DFT results

| crystal | functional | remark | n-type SBH [eV] | p-type SBH [eV] |
|---|---|---|---|---|
| YPt2 (110) contact to cubic GeTe (111), coincidence cell 2 | r2SCAN+rVV10 with HSE06 band edges | this method failed a lab check: a barrier's change between two metals on one substrate | 0.362 | -0.0808 |